Calculated properties

Crystal  Symmetry  Case  Method  Remark  Gallium-69 contact hyperfine constant [MHz]  Axial hyperfine coupling constant b of ⁶⁹Ga (with A∥ = a + 2b) [MHz]
wurtzite gallium(III) nitride  P63mc  defect pair of a Mg-for-Ga substitution and a Zn-for-Ga substitution, charge 0, spin 1, about Cs symmetry, nucleus: Ga with 4 N at 1.93 to 1.95 Å, 3.76 Å from the atom with the most spin, mean of 2 alike  r²SCAN on HSE06 geometries  probably depends on the cell's size; the isotropic part lacks core polarization; in a test radical the isotropic part was over 25% off the all-electron value  -24.3  0.77